DFT results

r2SCAN+rVV10 gives HfO2 with the tetragonal P42/nmc structure (lattice-matched to the polar phase's (101) plane under -2% biaxial strain, in its own preferred orientation by energy) a mean q_B(Hf) of 2.73 e and a mean q_B(O) of -1.37 e.